Computed values

Within optB86b-vdW+U, C16H24Cl4CuN2 (C2) is found to have a largest local magnetic moment (spin contribution) of 0.552 μ_B.
Within AM05, Ge2SnSSe2 (P-3m1) is found to have an enthalpy of formation of -0.3 eV per atom.
Within DFT-PBEsol, PtInGa (P4/nmm) is found to have a density of states within about 0.2 eV of the Fermi energy of 0.402 states/eV per atom.
Na$_2$AlF$_5$ (Immm, orthorhombic) was studied in DFT-PBEsol, where its crystallographic density D$_x$ equals 2.828 g/cm³, its mean distance to the closest neighbouring atom equals 1.944 Å, its cell parameter a equals 3.628 Å, its b-axis lattice constant equals 5.356 Å, its c-axis length equals 10.15 Å and its average of the 6 shortest interatomic distances from the Na site equals 2.352 Å.
Within DFT-HSE06, ScCr2Ge2 (I4/mmm) (-0.5% biaxial strain in the (001) plane) is found to have a density of states within about 0.2 eV of the Fermi energy of 0.253 states/eV per atom, a largest local magnetic moment (spin contribution) of 3.574 μ_B, a strain energy of 0.462 meV per atom and a mean in-plane normal stress in the tension-positive convention of -0.872 GPa.
WPt$_4$ (I4/m, tetragonal) (+1.2% biaxial strain in the (110) plane) was studied in DFT-PBEsol, where its atomic volume equals 15 Å^3/atom.
KOsAlH$_6$ (P312, trigonal) was studied in MACE-MPA-0 (machine-learned potential), where its frequency of the lowest Γ-point optical mode (negative values denote imaginary frequencies) equals 50.50 cm^-1.
Within PET-OMat-S (machine-learned potential), Rh$_4$NiPt$_5$ (P3m1, trigonal) is found to have an enthalpy of formation of 0.0 eV per atom.
Hf$_3$Nb$_3$Ge$_2$Si (P$\bar{6}$2m, hexagonal) was studied in DFT-r2SCAN, where its crystallographic density D$_x$ equals 10.14 g/cm³, its mean distance to the closest neighbouring atom equals 2.693 Å, its cell parameter a equals 7.139 Å, its c-axis length equals 3.662 Å and its average of the 12 shortest interatomic distances from the Hf site equals 2.961 Å.
Within PET-OMat-S (machine-learned potential), Co$_2$Sn$_3$Pb (Pn$\bar{3}$m, cubic) (remark: without LO-TO splitting) is found to have a maximum zone-center phonon frequency (no LO-TO splitting) of 171 cm^-1.
Within DFT (LDA), C$_5$H$_4$N$_2$O$_3$Te$_2$ (P$\bar{1}$, triclinic) is found to have a calculated bandgap energy of 1.8 eV.
Within SOGGA, Cs$_2$CrClBr$_5$ (I4mm, tetragonal) (-2.4% biaxial strain in the (001) plane) is found to have a density of states within about 0.2 eV of the Fermi energy of 0.887 states/eV per atom, a near-E$_F$ spin polarization of 80.04 %, a largest local magnetic moment (spin contribution) of 2.341 μ_B, a strain energy of 1.261 meV per atom and a mean in-plane normal stress in the tension-positive convention of -0.415 GPa.
Within DFT-PBEsol, Pb5S2SeTe2 (I4mm) is found to have a hole eff. mass (directional harmonic avg.) of 0.258 m0.
Within DFT-r2SCAN, Ir$_2$Ni$_2$Ge$_3$Si (Pm, monoclinic) (+3% biaxial strain in the (010) plane) is found to have an atomic volume of 15 Å^3/atom.
In6AlSb7 (R3m) was studied in r2SCAN50, where its calculated bandgap energy equals 2.2 eV.
Within DFT-PBE, DyCo4Pb4Sn2 intermetallic (I-42m) is found to have an enthalpy of formation of 0.0 eV per atom.